DFT results

Q: What does r2SCAN+rVV10 give for Ce-doped antipolar orthorhombic Pbca HfO2 with 6.25% of the cation sites occupied by Ce (+3% biaxial strain relative to the polar phase's (001) plane, lowest-energy orientation for this phase, one Hf30Ce2O64 SQS cell)?
A: The mean Bader charge of Ce is 2.41 e, the mean Bader charge of Hf is 2.73 e and the mean Bader charge of O is -1.36 e.